ωB97M-V//ωB97X-D3(BJ) run on gaseous La(OMe)2, name: dimethoxolanthanum finished: La 6s contribution to the orbital from which the electron is removed in vertical ionisation = 70 %, La 5d contribution to the orbital from which the electron is removed in vertical ionisation = 20 %, proportion of the orbital vacated on vertical ionisation lying outside the occupied shells of the free atoms = 10 %, root-mean-square radius of the orbital emptied on vertical ionisation = 2.4 Å